Ga2O3 with an amorphous structure, O atom (neighbours Ga at 1.88 Å (which has 3 O), Ga at 1.90 Å (4 O), Ga at 1.92 Å (5 O); 2.95 Å from the defect) at an O vacancy (charge +1; the missing O was bonded to 4 Ga; nearest metals Ga at 1.8 Å, Ga at 2.2 Å, Ga at 2.2 Å, Ga at 2.3 Å and Ga at 3.4 Å)
functional: LAK on r2SCAN geometries
remark: a learned potential made the glass; this form is never the stable one in HSE06
site-projected s spin magnetisation (PAW sphere): 0.005 electrons
p spin population ρ_p inside the atom's PAW sphere: 0.048 electrons

amorphous InGaZnO_x (In/Ga/Zn molar ratio 3/1/1), In atom (neighbours O at 2.10, 2.18, 2.21 and 2.21 Å; nearest metal In at 3.06 Å; 1.88 Å from the defect) with the most spin in its sphere at an O vacancy holding one H (charge 0; as H on metal; the missing O was bonded to 3 In; nearest metals In at 1.9 Å, In at 2.1 Å, In at 2.5 Å, Zn at 2.6 Å and In at 3.6 Å)
functional: r2SCAN
remark: a learned potential made the glass; this form is never the stable one in HSE06
site-projected s spin magnetisation (PAW sphere): 0.084 electrons
p spin population ρ_p inside the atom's PAW sphere: 0.080 electrons
d contribution to the atomic spin moment inside the PAW sphere: 0.005 electrons

amorphous Ga-Zn oxide (Ga:Zn = 2:1), Ga atom (neighbours O at 1.84, 1.85, 1.88 and 1.90 Å; nearest metal Ga at 3.19 Å; 4.5 Å from the defect) at an O vacancy (charge +1; the missing O was bonded to 2 Ga and 1 Zn; nearest metals Ga at 1.5 Å, Zn at 2.3 Å, Ga at 2.4 Å, Ga at 3.0 Å and Ga at 3.1 Å)
functional: LAK on r2SCAN geometries
remark: a learned potential made the glass; this form is never the stable one in HSE06
site-projected s spin magnetisation (PAW sphere): 0.003 electrons
p spin population ρ_p inside the atom's PAW sphere: 0.003 electrons
d contribution to the atomic spin moment inside the PAW sphere: 0.001 electrons

amorphous In-Ga-Zn oxide (In:Ga:Zn = 5:1:6), O atom (neighbours In at 2.07 Å (which has 3 O), Zn at 2.08 Å (4 O), Zn at 2.12 Å (4 O), In at 2.22 Å (6 O); 3.11 Å from the defect) at an O vacancy (charge +1; the missing O was bonded to 1 In and 3 Zn; nearest metals In at 1.6 Å, Zn at 2.0 Å, Zn at 2.2 Å, Zn at 2.6 Å and Zn at 3.0 Å)
functional: LAK on r2SCAN geometries
remark: a learned potential made the glass; this form is never the stable one in HSE06
site-projected s spin magnetisation (PAW sphere): 0.006 electrons
p spin population ρ_p inside the atom's PAW sphere: 0.085 electrons